## MgO (magnesium monoxide), N_O–N_O, charge state +3, total spin 1/2, approximate point group C2v
HSE results
net spin on all the Mg atoms: 0.09 electrons
net spin on all the N atoms: 0.84 electrons
net spin on all the O atoms: 0.07 electrons